r2SCAN+SOC gives NbMoS$_2$Se$_2$ [No. 187] a density of states within about 0.4 eV of the Fermi energy of 0.368 states/eV per atom.